amorphous SiO$_{2}$ with 4.1×10¹⁴ OH/cm², reaction O-H* + SiMe3(NHSiMe3) → O-SiMe3* + SiMe3(NH2) (SiMe3(NHSiMe3) = hexamethyldisilazane), surface cell area 1.45 nm², p = 10 Pa
functional: transition-state theory on HSE06-D3(BJ)//r²SCAN+rVV10
remark: r2SCAN+rVV10 missed its lab check on sticking probabilities; one patch of a glass that a learned potential made; the reference surface relaxed to a lower form; the slab has a lower form
Arrhenius activation energy for reaction from the adsorbed state (250 °C): 0.69 eV
lg(k/s⁻¹) for the reaction starting from the adsorbed state, 250 °C: 4.8
log10 of the rate constant of the reverse reaction in s⁻¹ at 250 °C: 3.0
log10 of the fraction of impinging molecules that react at 250 °C: -2.6

β-Si$_{3}$N$_{4}$(0001) slab carrying 6.0 OH and 6.0 NH surface groups per nm², reaction O-H* + butanal → O-(butanal·H)*, surface cell area 1.50 nm², p = 10 Pa
functional: transition-state theory on optB88-vdW//r²SCAN+rVV10
remark: r2SCAN+rVV10 missed its lab check on sticking probabilities; an unconfirmed saddle; the slab has a lower form; with estimated vibrations
Arrhenius activation energy for reaction from the adsorbed state (250 °C): 0.86 eV
lg(k/s⁻¹) for the reaction starting from the adsorbed state, 250 °C: 2.8
log10 of the rate constant of the reverse reaction in s⁻¹ at 250 °C: 5.1
log10 of the forward turnover frequency in s⁻¹ at 250 °C, neglecting the reverse reaction: -2.5